Calculated properties

Compound, Symmetry, System, experiment, Functional, Remark, Result
BaSn(PO4)2, "C2/m, #12", -, -, r2SCAN+rVV10, -, net moment 0.00 μB per atom
MgInS2Br, R-3m, -, -, r2SCAN, -, "hole mass in the heaviest direction 3.13 mₑ; holes' distance to the next band at their edge 0.25 eV; electrons' least distance to the next band, among the states near their edge 0.19 eV; holes' least distance to the next band, among the states near their edge 0.00 eV; mean hole mass within the layers in r2SCAN 3.13 mₑ"
CaLa3Sb2, "I4mm, #107", -, -, anisotropic Eliashberg theory in PBEsol, -, superconducting temperature by anisotropic Eliashberg theory 2.2 K
Mg2TeI2, "R-3m, #166", -, -, strained cells' stresses (r2SCAN+rVV10), -, "longitudinal modulus, as AMSET was given it 43 GPa"
Li2ZnSi, "P63/mmc, #194", -, -, r2SCAN+rVV10, -, density 2.88 g/cm³; energy above competing phases -38 meV/atom; cohesive energy 2.74 eV/atom; states at Fermi level 0.09 per eV per atom
LaTcSi, P4/nmm, -, -, anisotropic Eliashberg theory in PBEsol, -, superconducting temperature by anisotropic Eliashberg theory 0.7 K
CdAs2, I4122, -, -, HSE06 with spin-orbit coupling, -, excess of the least direct gap over the band gap by HSE06 with spin-orbit coupling 0.57 eV; narrowing of HSE06's band gap by spin-orbit coupling 0.00 eV
LaGaSe2, "R-3m, #166", -, -, r2SCAN+rVV10, without LO-TO splitting, top optical phonon 159 cm⁻¹
LaNiAs, "P-6m2, #187", -, -, r2SCAN, -, volume 20.6 Å³ per atom
Sr(N3)2 (strontium azide), "R-3m, #166", -, -, r2SCAN, -, "electronic permittivity 2.74; lowest optical vibration at Γ 84 cm⁻¹; highest vibration at Γ, with the longitudinal shift 2281 cm⁻¹"
K3SbO3, "R3m, #160", -, -, HSE06, -, computed least direct gap 3.31 eV
Hg3(AsO4)2 (mercury(II) arsenate), "P21/c, #14", -, -, r2SCAN+rVV10, -, density 7.80 g/cm³; energy above competing phases -17 meV/atom; cohesive energy 3.38 eV/atom
1T-TiTe2, P-3m1, -, formation enthalpy = -0.736 eV/atom, r2SCAN+D3, -, energy of formation -0.82 eV per atom
Rb2ZrSnTe4, "C2/c, #15", -, -, r2SCAN+rVV10, -, volume 40.1 Å³ per atom
GePoO4, "I41/amd, #141", -, -, HSE06, -, computed least direct gap 4.74 eV
PbSn11N16, P-4m2, "temperature: 300, bands: hse06, carriers: electrons, doping: 19", -, "strained cells' levels (r2SCAN, without spin-orbit coupling)", -, electrons' deformation potential 8.0 eV